Calculated properties

HSE06@PBE run on LiMg₄B₃N₆ in #229 finished: computed band gap = 2.4 eV